SCAN gives tetragonal BeCuAuSiSe$_4$ (I-4) a conduction-band effective mass of 0.11 mₑ.